1. monoclinic HfO2: DFT (PBE) minimum nearest-neighbour distance for Hf 2.052 Å